1. amorphous SiO2 with 4.1 Si-CH3 per nm², band of the antisymmetric Si-C stretch of CH3 bonded to Si (mixed with the rock of CH3 bonded to Si; motion of the slab's own bonds; one mode per cell), 1.5 nm² per periodic cell: PBEsol (remark: such values missed their lab check in r2SCAN+rVV10; one small patch, and a learned potential made the glass) harmonic vibrational frequency 788 cm⁻¹